LDA gives tetragonal Ca3Ag2Ga (P4/mmm, no. 123) (-2% (100) biaxial strain) a DOS within ~0.2 eV of EF of 0.627 states/eV per atom.

LDA predicts that rhombohedral LaNi4Sb2 (R-3m, no. 166) has a DOS within ~0.2 eV of EF of 0.723 states/eV per atom.

PBEsol+SOC predicts that ScPo (P63/mmc) has a DOS within ~0.2 eV of EF of 0.950 states/eV per atom.

PBEsol predicts that cubic RuZn7 (Fm-3m, no. 225) (uniaxial [001] strain of +2%) has a DOS within ~0.2 eV of EF of 0.481 states/eV per atom and an axial stress under uniaxial loading (tensile positive) of 2.208 GPa.

v2-sregTM predicts that trigonal Fe5Sn (P-3m1, no. 164) (-3% (0001) biaxial strain) has a DOS within ~0.2 eV of EF of 0.657 states/eV per atom, a spin polarisation near the Fermi level of -29.79 % and a largest local magnetic moment (spin contribution) of 2.411 Bohr magnetons.

r2SCAN gives trigonal CaLaAg2Pb2 (P-3m1, no. 164) (same cell size and shape as CaLaCu2Pb2) a DOS within ~0.2 eV of EF of 0.419 states/eV per atom.

PBEsol gives tetragonal Hf2Ir2Co2GaAl (P-4m2, no. 115) (-0.8% (001) biaxial strain) a DOS within ~0.2 eV of EF of 0.412 states/eV per atom, a spin polarisation near the Fermi level of 36.04 %, a largest local magnetic moment (spin contribution) of 0.878 Bohr magnetons, a strain energy of 1.347 meV atom⁻¹ and a half-trace of the in-plane stress tensor (compression negative) of -1.721 GPa.

r2SCAN gives Cu5Sn (R32) (+0.75% shear strain between [1-100] and [0001]) a DOS within ~0.2 eV of EF of 0.270 states/eV per atom, a strain energy of 0.115 meV atom⁻¹ and a τ of 0.369 GPa.

r2SCAN gives orthorhombic Cu2Zn2SSe3 (Cmmm, no. 65) a DOS within ~0.2 eV of EF of 0.341 states/eV per atom.

BEEF-vdW predicts that rhombohedral LiIr2AgO6 (R3, no. 146) (uniaxial strain ∥ [11-20]: +2%, transverse dimensions constant) has a DOS within ~0.2 eV of EF of 0.681 states/eV per atom.

HSEsol predicts that hexagonal PdAg3 (P63/mmc, no. 194) has a DOS within ~0.2 eV of EF of 0.230 states/eV per atom.

MS2 predicts that HfAuSi2 (P4/nmm) has a DOS within ~0.2 eV of EF of 0.398 states/eV per atom.

LDA gives CrRu2Ir6 (C2/m) (+1.6% biaxial strain in the (001) plane) a DOS within ~0.2 eV of EF of 0.952 states/eV per atom.

r2SCAN predicts that tetragonal MnNi2InN (P4/mmm, no. 123) has a DOS within ~0.2 eV of EF of 0.417 states/eV per atom, a spin polarisation near the Fermi level of -38.19 % and a largest local magnetic moment (spin contribution) of 3.361 Bohr magnetons.

rVV10 predicts that monoclinic Au4Ag2Bi3 (C2/m, no. 12) has a DOS within ~0.2 eV of EF of 0.378 states/eV per atom.

HSE06 gives hexagonal CaAuAs (P-6m2, no. 187) (uniaxial [1-100] strain of -1.2%) a DOS within ~0.2 eV of EF of 0.172 states/eV per atom and a mean magnitude of the group velocity on the Fermi surface of 5.885 10⁵ m/s.

r2SCAN predicts that orthorhombic AuSi4 (Ccce, no. 68) (remark: doubtful: the k-mesh, or the interpolation on it, may be too coarse) has a DOS within ~0.2 eV of EF of 0.376 states/eV per atom.

PBEsol gives monoclinic Ag5Cu3 (P2/m, no. 10) a DOS within ~0.2 eV of EF of 0.306 states/eV per atom.

r2SCAN gives tetragonal Mo3V2 (P4/mmm, no. 123) a DOS within ~0.2 eV of EF of 0.624 states/eV per atom.

HSE06 predicts that orthorhombic MoCu (Pmma, no. 51) (same cell size and shape as MoIr) has a DOS within ~0.2 eV of EF of 0.519 states/eV per atom and a mean magnitude of the group velocity on the Fermi surface of 5.223 10⁵ m/s.

rVV10 predicts that monoclinic Ti3S4Te2 (C2/m, no. 12) has a DOS within ~0.2 eV of EF of 0.328 states/eV per atom.

r2SCAN predicts that Y4AlS3 (I4/mmm) has a DOS within ~0.2 eV of EF of 0.248 states/eV per atom, a modulus of rigidity (Hill average) of 51.41 GPa, a Hill-averaged Young's modulus of 126.8 GPa, an elastic constant C11 of 190.5 GPa, an elastic constant C12 of 24.43 GPa and an elastic constant C13 of 23.02 GPa.

TPSS gives hexagonal ZrO (P-62m) (+0.5% biaxial strain in the (0001) plane) a DOS within ~0.2 eV of EF of 0.050 states/eV per atom.

PBEsol predicts that HfCuIr2Co2Al2 (P-4m2) (+3% biaxial strain in the (001) plane) has a DOS within ~0.2 eV of EF of 0.425 states/eV per atom, a strain energy of 18.96 meV atom⁻¹ and a half-trace of the in-plane stress tensor (compression negative) of 7.954 GPa.

LDA gives trigonal Cr4Zn2CP (P-3m1, no. 164) a DOS within ~0.2 eV of EF of 1.021 states/eV per atom.

HISS gives cubic PuAl2 (Fd-3m, no. 227) (remark: not the ground state; doubtful: the average over energy may be far from the value at the Fermi level itself, and can even change the other way) a DOS within ~0.2 eV of EF of 1.190 states/eV per atom.

SOGGA predicts that orthorhombic Ta2SnSe4 (Imm2, no. 44) (+3.6% (100) biaxial strain) has a DOS within ~0.2 eV of EF of 0.383 states/eV per atom.

BEEF-vdW gives monoclinic WIr3Co2 (C2/m, no. 12) a DOS within ~0.2 eV of EF of 1.114 states/eV per atom, a spin polarisation near the Fermi level of -26.36 % and a largest local magnetic moment (spin contribution) of 1.240 Bohr magnetons.

HSE06 predicts that hexagonal Ta4SnC2As (P-6m2, no. 187) has a DOS within ~0.2 eV of EF of 0.311 states/eV per atom.

LDA predicts that cubic Ag (Im-3m, no. 229) (P = 5 GPa) has a DOS within ~0.2 eV of EF of 0.263 states/eV per atom and a mean magnitude of the group velocity on the Fermi surface of 14.19 10⁵ m/s.

BEEF-vdW gives monoclinic Ba3Zn2Pb2Ge2 (Cm, no. 8) (same cell size and shape as Ba3Zn2Sn2Pb2) a DOS within ~0.2 eV of EF of 0.233 states/eV per atom.

r²SCAN+D3(BJ) gives WReS2Se2 (P-6m2) a DOS within ~0.2 eV of EF of 0.368 states/eV per atom.